We ran r2SCAN meta-GGA on Co7Ni (Fm-3m, no. 225) and found that its calculated density is 9.09 g/cm3, its energy above the convex hull of competing phases is 17 meV/atom, its cohesive energy (E_coh) is 4.71 eV/atom and its electronic DOS g(EF) is 0.77 per eV per atom.